rock-salt BaS [Fm-3m] by a search for surface states (r²SCAN+rVV10) → calculated reach of empty surface states into the gap 0.00 eV, calculated reach of filled surface states into the gap 0.18 eV, calculated part of the gap that surface states fill 0.18 eV
NbFeBe [Imma] by DFT-PBEsol → shear modulus 98 GPa, Young's modulus 253 GPa
Hf3Ru4In [Im-3m] by DFT-r2SCAN → bulk modulus 207 GPa
beta-bismuth ferrite by r²SCAN+U → shear modulus 76 GPa, Young's modulus 200 GPa
LiCu7P16 [P1], spin-restricted by DFT-r2SCAN → calculated band gap 1.01 eV
Ag16TiGe7O24 [P1] by DFT-HSE06 → volume 14.8 Å³/atom
RbTlO [C2/m] by r²SCAN+rVV10 → net magnetic moment 0.00 μB/atom
lutetium hafnate [C2/m], start: r²SCAN by G0W0 from r²SCAN → least direct gap by G0W0 from r2SCAN 6.64 eV, excess of the least direct gap over the band gap by G0W0 from r2SCAN 0.34 eV
Ni5ZrO4(BO3)2 [Pmc21] by DFT-HSE06 → calculated least direct gap 2.77 eV
antiperovskite Sc3AlC by DFT-PBEsol → volume 17.8 Å³/atom
CdBeSe2 [P-4m2] by r²SCAN+rVV10, without spin-orbit coupling, at 300 K → density-of-states mass of the electrons 0.18 mₑ, density-of-states mass of the holes 1.36 mₑ
CaTi11B24 [R-3m] by DFT-r2SCAN → shear modulus 257 GPa, Young's modulus 572 GPa
PtBiSb [P213], (100) surface plane by DFT-r2SCAN → work function 4.46 eV
Sc3PN [Pnma] by DFT-r2SCAN (remark: the magnetic order is undecided) → largest atomic moment 0.15 μB, magnetisation 0.12 T, size of the spin polarisation at Fermi level 34 %
scandium bromide [P63/mmc] by r²SCAN+rVV10 → volume 34.8 Å³/atom
Y4TeS2 [Cmcm] by r²SCAN+rVV10 → net magnetic moment 0.00 μB/atom
Nd5CSe4 [I4/m] by r²SCAN+rVV10 (remark: 4f moments left out) → net magnetic moment 0.00 μB/atom
Au2InGa [P21/m] by r²SCAN+rVV10 → density 12.47 g/cm³, energy above competing phases 15 meV/atom, cohesive energy 3.55 eV/atom, states at Fermi level 0.28 per eV per atom
Ta2Mo5 [R-3m], (11-26) surface plane by DFT-r2SCAN → surface energy 3.45 J/m2
Li6Mn15O32 [P-1] by r²SCAN+U (remark: the magnetic order is undecided) → net magnetic moment 0.34 μB/atom
Sb2SiTe4 [R3m], (10-14) surface by r²SCAN+rVV10 (remark: may be polar) → surface energy 0.39 J/m2
Na3AgO2 [Ibam] by DFT-HSE06 → formation energy -1.01 eV/atom
Zn4V2O9 [P21] by r²SCAN+U → bulk modulus 111 GPa
Nb5N6 [P63/mcm], dilute solid solution of platinum by DFT-r2SCAN → heat of solution of Pt 3.02 eV, heat of solution of Pt at saturation 3.34 eV, change of volume by one atom of Pt 7.7 Å³